Computed values

| Formula | Symmetry | Method | Remark | Result |
|---|---|---|---|---|
| SrMgAg | P4/nmm | PET-OMAD-S (machine-learned potential) | - | frequency of the lowest Γ-point optical mode (negative values denote imaginary frequencies) 70.68 cm-1 |
| V₅Si | Cmmm | hybrid DFT (HSE06) | without LO-TO splitting | highest phonon wavenumber at q = 0 (without LO–TO splitting) 411 cm-1 |